{"formula": "interstitial H atom near the interface of a HfO2 layer on Ge(001)", "case": "0.1 Å into the Ge from interface 2, the lower (001) face of Ge against HfO2, bonded to 1 O at charge +1, bonded to 1 O at charge -1", "xc": "HISS", "remark": "one site in one model; one charge is only metastable; includes a wider rearrangement of the stack; the H stays a proton, with its electrons on the stack's own atoms; its depth differs with its charge; the same calculation in HSE06 missed its lab check", "thermodynamic charge-state transition energy (+1/0) from the top of the germanium valence band [eV]": 2.88, "thermodynamic charge-state transition energy (+1/-1) from the top of the germanium valence band [eV]": 1.75}
{"formula": "boron substituting for germanium with added hydrogen close to the interface between GeO2 and Ge(001)", "case": "in the germanium, 3.6 Å away from interface 1", "xc": "r²SCAN", "remark": "one site in one model; one charge is only metastable; the same calculation in HSE06 missed its lab check", "thermodynamic charge-state transition energy (-1/-2) from the top of the germanium valence band [eV]": 0.41}